Simulation summary

When the reaction [C5H7O2]* + HfCp2Cl2 → Cl* + [C5H7O2]Hf(C5H5)2Cl* (HfCp2Cl2 = dichlorobis(cyclopentadienyl)hafnium) at a full inhibitor layer of acetylacetone (enol) (bound by Hacac + OH* → C5H7O2* + H2O; 3.3 per nm²) on a-HfO₂ slab with 6.7 surface OH per nm² (1.19 nm² supercell) is calculated with HSE06-D3(BJ)//r2SCAN+rVV10 (remark: not checked against measurements; one patch of a glass that a learned potential made), the reaction energy (from the separated reactants to the adsorbed products) is 0.02 eV. When the nearest metal to an H on metal at interstitial H (charge -1) in amorphous InGaZnO4 of low density (5.53 g/cm³) is calculated with r2SCAN ΔSCF (remark: not checked against measurements; a learned potential made the glass; some sites include a lasting rearrangement of the glass; most sites probably have a lower form), the scatter (1σ) of the core-level In 3d binding-energy shift (over 9 sites where that is In) is 0.22 eV and the scatter (1σ) of the core-level Zn 2p binding-energy shift (over 15 sites where that is Zn) is 0.27 eV. When a P dopant on a C site adjacent to the F interstitial (P_C–Fᵢ) in 4H-SiC in No. 186 (4H polytype, charge 0, on the C site with 4 Si at 1.88 to 1.90 Å, atom: P with 4 Si at 2.10 to 2.18 Å and 1 F at 2.25 Å, part of the defect) is calculated with r2SCAN, the Bader charge of P (ground state) is -1.94 e. We ran harmonic transition-state theory on r2SCAN+rVV10//rev-vdW-DF2 on the reaction Mo((CH3)3CN)2(N(CH3)2)2* → Mo(CH3C(CH2)(CH3)N)((CH3)3CN)(N(CH3)2)2* + H* on Mo(110) precovered with 14.3 Zn per nm² (surface cell area 1.75 nm²) (remark: the same calculation in rev-vdW-DF2 missed its lab check on clean surfaces' barriers; may be too fast, as any rise to the separated fragments isn't counted) and found that its log10 of the forward rate constant in s⁻¹ (200 °C) is -3.9, its log10 of the forward rate constant in s⁻¹ (300 °C) is -1.0, its log10 of the forward rate constant in s⁻¹ (400 °C) is 1.0 and its log10 of the reaction probability per collision from the gas (300 °C) is -8.8. We ran DD-PBE0 on HSE06 geometries on a F dopant on an O site (F_O) in hexagonal La₂O₃ (charge 0, spin 1/2, on the O site with 6 La at a mean 2.73 Å, about C3v symmetry, nucleus: F with 6 La at 2.79 to 2.84 Å and 6 O at 3.08 to 3.11 Å, part of the defect, 5.04 Å from the atom with the most spin) (remark: this charge is never the stable one; the defect's images may have set the spin's place) and found that its isotropic ¹⁹F hyperfine coupling a is 0.47 MHz, its axial ¹⁹F hyperfine coupling b (A∥ = a + 2b) is 3.68 MHz and its net spin on the atom (in its Voronoi cell) is 0.021 electrons. We ran HSE06 on r2SCAN+rVV10 geometries on Mg/Si co-substituted wurtzite AlN with cation-site fractions of 16.7% Mg and 16.7% Si (film orientation (0001), +2% biaxial strain, Al₃₂Mg₈Si₈N₄₈ simulation cell, one quasi-random structure) (remark: this method missed its lab check) and found that its theoretical band gap (counting any defect levels) is 4.14 eV. We ran ωB97M-V//r2SCAN+rVV10 on the reaction O-H* + Ru(EtCp)2 → O-Ru(EtCp)* + EtCpH (Ru(EtCp)2 = bis(ethylcyclopentadienyl)ruthenium) at a full inhibitor layer of acetic acid (bound by AcOH + OH* → C2H3O2* + H2O; 0.7 per nm²) on methylated a-SiO₂ slab modeling SiOCH, bearing 2.8 Si-CH₃ groups and 1.4 OH groups per nm² (1.45 nm² supercell) (remark: not checked against measurements; one patch of a glass that a learned potential made; the slab may have a lower form) and found that its transition-state energy (relative to the separated reactants) is 1.96 eV, its activation barrier (from the adsorbed state) is 2.75 eV, its shift of the transition-state energy by the inhibitor (inhibited less uninhibited surface, each at its best site) is 0.52 eV, its reaction energy (from the separated reactants to the adsorbed products) is 1.14 eV and its reaction energy (from the separated reactants to the separated products) is 2.49 eV. We ran PBEsol on rescaled r2SCAN geometries on the B_i–Cl_Cu defect pair in Cu in No. 225 (supercell, N_sites = 108) (remark: not checked against measurements; the lone B has another site of nearly the same energy) and found that its binding energy (of the most stable configuration found, positive if they attract) is 0.109 eV. When the gas-phase dissociation GaMe3(PMe3) → GaMe2(PMe3) + CH3 is calculated with r2SCAN-D4//ωB97X-D3(BJ) (remark: not checked against measurements), the bond dissociation energy at 0 K is 2.95 eV. We ran r2SCAN ΔSCF on an O atom (neighbours Zn at 1.90 Å (which has 4 O), Zn at 1.99 Å (4 O), Zn at 2.01 Å (4 O), Zn at 2.05 Å (4 O); 2.31 Å from the defect) at interstitial H (charge -1; as H on metal; nearest metals Zn at 1.8 Å, In at 1.9 Å, Zn at 2.0 Å, Zn at 3.0 Å and In at 3.1 Å) in non-crystalline In-Zn oxide of metal composition In:Zn = 1:1 (remark: not checked against measurements; a learned potential made the glass; it may ionize in a larger cell; usually not the lowest form at this charge; without the cell's charged background, about 0.2 eV higher per unit of positive charge) and found that its core-level O 1s binding-energy shift (relative to its element's mean in the defect-free film) is -0.26 eV. We ran HSE06 on r2SCAN+rVV10 geometries on Pca2₁ HfO₂ with Ce on 12.5% of cation sites, the dopants filling neighbouring cation planes one after another along b (free of stress, Hf₂₈Ce₄O₆₄ per cell, easiest unconstrained route found for 180° polarization switching in 32 formula units) (remark: not checked against measurements) and found that its switching barrier is 58.5 meV per formula unit. When the reaction Ti(CH3COO)2* + CH3COOH(g) → Ti(CH3COO)3* + H* (on O) at a top Ti atom (originally bonded to 5 O) on bare rutile TiO2(110) (1.15 nm² cell) is calculated with HSE06-D3(BJ)//r2SCAN+rVV10 (remark: not checked against measurements; a state may be metastable; sensitive to the slab's thickness), the reaction energy of the ligand's uptake is -0.69 eV. We ran PBEsol on wurtzite Ga₀.₇₅Sc₀.₂₅N doped with 16.7% La on the cation sites (relaxed lattice parameters and positions (zero stress), one Ga₂₈Sc₁₂La₈N₄₈ SQS, no configurational averaging) (remark: not checked against measurements) and found that its lattice constant a is 3.411 Å and its lattice constant c is 5.306 Å. When antipolar orthorhombic (Pbca) HfO2 with Er on 6.25% of the cation sites and compensating vacancies on 1.56% of the O sites (stress-free, one quasi-random Hf30Er2O63 cell) is calculated with HSE06 on r2SCAN+rVV10 geometries (remark: not checked against measurements), the energy relative to the polar Pca21 phase is -9.5 meV per formula unit. We ran LAK on r2SCAN geometries on an In atom (bonded to 4 O and 1 H; to 4 O without the defect; 1.86 Å from the defect) at interstitial H (charge -1; as H on metal; nearest metals Zn at 1.6 Å, In at 1.9 Å, Zn at 2.7 Å, Zn at 2.8 Å and Zn at 2.8 Å) in non-crystalline In-Zn oxide of metal composition In:Zn = 1:2 (remark: such values missed their lab check, which had only other elements; a learned potential made the glass; the structure isn't a minimum in HSE06; usually not the lowest form at this charge; the sign means little, as η is near 1) and found that its quadrupole coupling C_Q of ¹¹⁵In is 303 MHz. When H interstitial in an amorphous Ga-Zn mixed oxide (Ga:Zn = 2:1 by moles of metal) (site-averaged) is calculated with r2SCAN (remark: a learned potential made the glass; not checked against measurements; the RPA puts such levels lower in energy), the transition level below conduction band (+1/-1) is -0.40 eV, the transition level below conduction band (+1/-1, after any downhill hop at each charge) is -0.41 eV and the transition level below conduction band (+1/-1, counting only the hydride at -1) is -0.50 eV. We ran B2GP-PLYP-D3(BJ)//ωB97X-D3(BJ) on gaseous CoClBr2 (name: dibromochlorocobalt) (remark: not checked against measurements) and found that its vertical ionization energy is 10.71 eV, its adiabatic ionization energy (the cation is rearranged) is 9.83 eV and its adiabatic electron affinity is 4.48 eV. We ran harmonic transition-state theory on optB88-vdW//rev-vdW-DF2 on the reaction Ru(tmm)(CO)3* → Ru(CO)3* + tmm* on Ru(0001) precovered with 3.8 NH per nm² (1.59 nm² cell, tmm: trimethylenemethane) (remark: the same calculation in rev-vdW-DF2 missed its lab check on clean surfaces' barriers; an adsorbed state may be short-lived; the barrier may be too high, as the path starts above the reactants' lowest state; DFT didn't follow the whole path; may be too fast, as any rise to the separated fragments isn't counted) and found that its log10 of the forward rate constant in s⁻¹ (200 °C) is 4.2, its log10 of the forward rate constant in s⁻¹ (300 °C) is 5.8 and its log10 of the forward rate constant in s⁻¹ (400 °C) is 6.9. When the gas-phase electron-impact dissociative ionization AgI + e⁻ → Ag⁺ + I + 2e⁻ is calculated with ωB97M-V//ωB97X-D3(BJ) (remark: not checked against measurements; includes a large, rough spin-orbit shift), the thermochemical threshold energy at 0 K is 9.72 eV. When amorphous oxide of indium and magnesium, metal atomic ratio 5:1 is calculated with TASK (remark: a learned potential made the glass; not checked against measurements; this method's gaps are too narrow, to judge by measurements on In-Ga-Zn oxides; larger cells give narrower gaps), the theoretical gap with tail states is 2.12 eV. We ran DD-PBE0 on HSE06 geometries on a germanium–silicon divacancy (V_Ge–V_Si) in zincblende Si₀.₅Ge₀.₅ (an ordered alloy, charge -2, spin 1, about Cs symmetry, nucleus: Ge with 3 Si at 2.41 to 2.44 Å, 3.41 Å from the atom with the most spin) and found that its net spin on the atom (in its Voronoi cell) is 0.221 electrons. When an O atom (bonded to 2 Ga and 2 Zn at 1.99 to 2.05 Å) in amorphous In-Ga-Zn-O (In:Ga:Zn = 1:3:6) (melt-quench model no. 4, without defects) is calculated with LAK on r2SCAN geometries (remark: such values missed their lab check; a learned potential made the glass), the quadrupole coupling C_Q of ¹⁷O is 3.38 MHz. When an O atom (bonded to 4 Zn at 1.91 to 2.02 Å) (the higher in coupling of 2 such) in amorphous Ga-Zn oxide (Ga:Zn = 1:5) (defect-free, quenched sample 2) is calculated with r2SCAN with semicore states (remark: such values missed their lab check; a learned potential made the glass), the quadrupole coupling C_Q of ¹⁷O is -1.60 MHz. When a Ga atom (bonded to 4 O at 1.82 to 1.91 Å) (the lower in coupling of 2 such) in amorphous In-Ga-Zn-O (In:Ga:Zn = 2:1:1) (melt-quench model no. 1, without defects) is calculated with r2SCAN (remark: such values missed their lab check; a learned potential made the glass), the quadrupole coupling C_Q of ⁷¹Ga is 19.6 MHz and the field-gradient asymmetry η is 0.49. We ran rev-vdW-DF2 on r2SCAN+rVV10 geometries on one Ru atom on free-standing monolayer 1T-PtSe2 with two Se vacancies, one in each face and as close as they can be (remark: not checked against measurements; leaving the opening costs more) and found that its barrier to pass through the sheet from where it lands is 0.92 eV. When O-doped rock-salt (Fm3̄m) AlN with 12.5% O on the anion sublattice and 4.17% charge-compensating vacancies on the cation sublattice (variable-cell relaxation to zero stress, Al₄₆N₄₂O₆ supercell) is calculated with HSE06 on r2SCAN+rVV10 geometries (remark: not checked against measurements), the highest filled level relative to the wurtzite phase's (aligned at the anions) is -0.22 eV and the lowest empty level relative to the wurtzite phase's (aligned at the anions) is 1.34 eV. We ran CCSD(T)//ωB97X-D3(BJ) on the gas-phase dissociative ionization e⁻ + AlH2Me → AlHMe + H⁺ + 2 e⁻ (remark: not checked against measurements) and found that its thermochemical threshold energy at 0 K is 17.22 eV. We ran PBEsol on HSE06 geometries on a Mg dopant on a Zn site adjacent to a Zn monovacancy (Mg_Zn–V_Zn) in zinc oxide (ZnO) (charge +1, spin 3/2, about Cs symmetry, nucleus: O with 3 Zn at 2.01 to 2.02 Å, 3.63 Å from the atom with the most spin) and found that its isotropic ¹⁷O hyperfine coupling a is -5.97 MHz, its axial ¹⁷O hyperfine coupling b (A∥ = a + 2b) is -17.8 MHz, its quadrupole coupling eQVzz/h of ¹⁷O is -2.59 MHz and its net spin on the atom (in its Voronoi cell) is 0.431 electrons. When the F-43m GaAs host with silicon incorporated at 1.56% of the arsenic lattice positions (3.4×10²⁰ cm⁻³) (non-SOC calculation, ordered array of neutral impurities, host at its undoped r2SCAN lattice constants) is calculated with TASK on r2SCAN geometries (remark: the same calculation in HSE06 missed its lab check), the rise of the absorption edge (undoped host with as many holes in rigid bands) is 0.284 eV, the optical effective mass (undoped host with as many holes in rigid bands) is 0.385 m_e and the unscreened plasma energy (undoped host with as many holes in rigid bands) is 1.11 eV. When gaseous Si(vinyl)F3 is calculated with PBE0-D3(BJ), the Si-C distance (centre to ligand) is 1.824 Å, the Si-F distance (centre to ligand) is 1.577 Å, the intrinsic atomic orbital charge on the central Si is 1.93 e and the Bader charge on the central Si is 3.22 e. When AlN, layered hexagonal, buckling suppressed by constraint, cation-site dopants Mg (16.7%) and Ta (8.33%) (on a wurtzite-phase (0001) template at -2% epitaxial strain, single quasirandom Al₃₆Mg₈Ta₄N₄₈ supercell) is calculated with r2SCAN+rVV10 (remark: not checked against measurements), the lattice constant a is 3.116 Å and the lattice constant c is 4.550 Å. When the etch step (*Si)SiCl3 → *SiCl + SiCl2(g) (SiCl2 leaving; once the site has reacted with 2 HCl) on (111) surface of silicon with one Cl atop every top-layer Si atom (1.15 nm² surface cell) is calculated with HSE06-D3(BJ)//r2SCAN+rVV10 with a ωB97M-V cluster correction (remark: r2SCAN+rVV10 missed its lab check on desorption; includes the strain of a crowded layer), the reaction energy (to the separated products) is 0.23 eV and the desorption energy of the gaseous product is 0.38 eV.